Simulation summary

Ce2FeCo3 [R-3m], non-spin-polarized by DFT-PBE => density 9.60 g/cm³, cohesive energy 4.95 eV/atom, states at Fermi level 2.36 per eV per atom
wolframite-type manganese molybdate by r²SCAN+U+rVV10 => density 5.26 g/cm³, energy above competing phases -85 meV/atom; vs experiment: MnMoO4 (α, C2/m): density = 4.02 g/cm³
FeAl3O6 [Cm] by r²SCAN+U => density 3.91 g/cm³, energy above competing phases 44 meV/atom
GaTeSe5Cl3 [Cm] by rev-vdW-DF2 => density 3.20 g/cm³
LiSc2NbO6 [R3] by DFT (r2SCAN) => density 4.18 g/cm³, energy above competing phases 32 meV/atom, cohesive energy 6.61 eV/atom
CuHg2GaO4 [P2/m] by DFT (r2SCAN) => density 8.36 g/cm³, cohesive energy 3.13 eV/atom, states at Fermi level 0.051 per eV per atom
lithium metavanadate [C2/c] by r²SCAN+rVV10 => density 3.52 g/cm³, cohesive energy 5.51 eV/atom; vs experiment: density = 3.0005 g/cm³ (monoclinic)
K2NiMnF6 [I4/mmm] by r²SCAN+U => density 3.70 g/cm³, energy above competing phases -3 meV/atom
Hf5Si3N [P63/mcm] by DFT (r2SCAN) => density 11.31 g/cm³, energy above competing phases -24 meV/atom, cohesive energy 6.72 eV/atom, states at Fermi level 0.30 per eV per atom
InAsF6 [R-3m] by r²SCAN+U => density 4.07 g/cm³, energy above competing phases 282 meV/atom
CrV2O3 [P4/mmm] by DFT-PBE => density 5.62 g/cm³, energy above competing phases 78 meV/atom, cohesive energy 5.86 eV/atom, states at Fermi level 0.54 per eV per atom
CsAgF4 [I4/mcm] by DFT (r2SCAN) => density 4.24 g/cm³, energy above competing phases 26 meV/atom, cohesive energy 3.08 eV/atom
PbCdTeO6 [P312] by DFT (r2SCAN) => density 7.44 g/cm³, energy above competing phases 29 meV/atom, cohesive energy 3.68 eV/atom
NiPd3 [Pnma] by DFT (r2SCAN) => density 11.10 g/cm³, energy above competing phases 53 meV/atom, cohesive energy 4.21 eV/atom, states at Fermi level 0.94 per eV per atom
LiCuAuSi [F-43m] by DFT (r2SCAN) => density 9.21 g/cm³, energy above competing phases 93 meV/atom, cohesive energy 3.62 eV/atom, states at Fermi level 0.22 per eV per atom
NaCuSe [P4/nmm] by DFT (r2SCAN) => density 4.93 g/cm³, energy above competing phases 39 meV/atom